Crystal	Space group	System	Functional	Calculated smallest direct gap [eV]
InSc₂YN₄	P2/m	+3.6% equibiaxial strain in (001)	GW (G0W0 from PBE)	1.464
SnO	-	2D slab, uniaxially strained by -3% along a shortest lattice vector	PBEsol	3.221
MoAl₆O₁₂	R3̄	[112̄0]–[11̄00] shear strain: +2.25%	HSE06	3.740
ordered MoS₀.₇₅SeTe₀.₂₅	Cm	under uniaxial strain of -1.6% in the [010] direction	LDA	1.095